compound & space group & functional & result \\
\hline
Cu3Ga3SiSe8 & P-4 & DFT (r2SCAN) & nearest neighbours (Si–Se) 2.30 Å; nearest neighbours (Cu–Se) 2.41 Å; nearest neighbours (Ga–Se) 2.42 Å \\
CeSn2I8 & C2/m & r2SCAN+rVV10 & nearest neighbours (Sn–I) 2.80 Å; nearest neighbours (Ce–I) 3.01 Å \\
trigonal K$_{2}$AgRhCl$_{6}$ & No. 164 & r2SCAN+rVV10 & nearest neighbours (Rh–Cl) 2.36 Å; nearest neighbours (Ag–Cl) 2.71 Å; nearest neighbours (K–Cl) 3.24 Å \\
ZrCr2 & I41/amd & DFT (r2SCAN) & nearest neighbours (Cr–Cr) 2.57 Å; nearest neighbours (Zr–Cr) 2.93 Å \\
tetragonal Sr$_{4}$Ca$_{3}$Mg & No. 123 & DFT (r2SCAN) & nearest neighbours (Sr–Mg) 3.62 Å; nearest neighbours (Sr–Ca) 4.11 Å \\
orthorhombic PoO(SeO$_{3}$) & No. 46 & DFT (r2SCAN) & nearest neighbours (Se–O) 1.69 Å; nearest neighbours (Po–O) 2.07 Å \\
cubic La$_{4}$AsSe$_{3}$ & No. 221 & r2SCAN+rVV10 & nearest neighbours (La–As) 3.05 Å; nearest neighbours (La–Se) 3.05 Å \\
rhombohedral MnONH & No. 160 & r2SCAN+rVV10 & nearest neighbours (N–H) 1.03 Å; nearest neighbours (O–H) 1.81 Å; nearest neighbours (Mn–N) 1.93 Å \\
monoclinic Sc$_{2}$Pt$_{4}$Ga$_{3}$ & No. 12 & DFT (r2SCAN) & nearest neighbours (Pt–Ga) 2.46 Å; nearest neighbours (Sc–Pt) 2.72 Å \\
SnYSr2O6 & P21/c, #14 & DFT (r2SCAN) & nearest neighbours (Sn–O) 2.06 Å; nearest neighbours (Y–O) 2.22 Å; nearest neighbours (Sr–O) 2.52 Å \\
NbNi2B2 & I4/mmm & DFT (r2SCAN) & nearest neighbours (B–B) 1.77 Å; nearest neighbours (Ni–B) 2.11 Å; nearest neighbours (Nb–B) 2.51 Å \\
Na3Pb2PaSe6 & C2/m & r2SCAN+rVV10 & nearest neighbours (Pa–Se) 2.78 Å; nearest neighbours (Na–Se) 2.96 Å; nearest neighbours (Pb–Se) 3.03 Å \\
MgRhPtSn & I-4m2 & DFT (r2SCAN) & nearest neighbours (Mg–Pt) 2.78 Å; nearest neighbours (Mg–Rh) 2.78 Å; nearest neighbours (Rh–Sn) 2.78 Å \\
triclinic AgCuPd$_{2}$F$_{8}$ & No. 2 & DFT (r2SCAN) & nearest neighbours (Cu–F) 1.89 Å; nearest neighbours (Pd–F) 1.95 Å; nearest neighbours (Ag–F) 2.28 Å \\
tetragonal Y$_{2}$IrPtC & No. 123 & DFT (r2SCAN) & nearest neighbours (Ir–C) 1.90 Å; nearest neighbours (Y–C) 2.49 Å; nearest neighbours (Y–Pt) 3.13 Å \\
C2H4N6O2 & C2/c & r2SCAN+rVV10 & nearest neighbours (H–N) 1.02 Å; nearest neighbours (O–N) 1.24 Å; nearest neighbours (N–N) 1.31 Å; nearest neighbours (C–N) 1.33 Å \\
MnPa4O10 & I4/m & DFT (r2SCAN) & nearest neighbours (Pa–O) 2.29 Å; nearest neighbours (Mn–O) 2.37 Å \\
Cs3LiCd2F9 & P-3m1 & DFT (r2SCAN) & nearest neighbours (Cd–F) 2.17 Å; nearest neighbours (Li–F) 2.18 Å; nearest neighbours (Cs–F) 3.07 Å \\
tetragonal Li$_{2}$BaTiSe$_{4}$ & No. 121 & r2SCAN+rVV10 & nearest neighbours (Ti–Se) 2.39 Å; nearest neighbours (Li–Se) 2.64 Å; nearest neighbours (Ba–Se) 3.31 Å \\
orthorhombic Sr$_{3}$RhAu$_{2}$ & No. 62 & DFT (r2SCAN) & nearest neighbours (Rh–Au) 2.69 Å; nearest neighbours (Sr–Rh) 3.03 Å \\
triclinic C$_{12}$H$_{24}$CdCl$_{6}$N$_{4}$O$_{2}$ & No. 2 & r2SCAN+rVV10 & nearest neighbours (H–O) 0.97 Å; nearest neighbours (N–H) 1.03 Å; nearest neighbours (H–C) 1.08 Å; nearest neighbours (C–C) 1.38 Å; nearest neighbours (H–Cl) 2.12 Å; nearest neighbours (Cd–Cl) 2.61 Å \\
Re2OCl8 & C2/m & r2SCAN+rVV10 & nearest neighbours (Re–O) 1.82 Å; nearest neighbours (Re–Cl) 2.24 Å \\
orthorhombic PtCu$_{14}$Zn & No. 38 & DFT (r2SCAN) & nearest neighbours (Cu–Cu) 2.51 Å; nearest neighbours (Pt–Zn) 2.54 Å \\
Nb14MoPt & P4/mmm & DFT (r2SCAN) & nearest neighbours (Nb–Mo) 2.81 Å; nearest neighbours (Nb–Nb) 2.82 Å; nearest neighbours (Nb–Pt) 2.85 Å \\